When monolayer NbOBr₂ (NbOI₂ type) (at -2% strain along the halogen-bridged axis with the other axis held, in a form with no polar shift, on the polar form's lattice) is calculated with DFT (PBEsol) (remark: not checked against measurements), the energy relative to the polar form is 21.04 meV per 8-atom cell.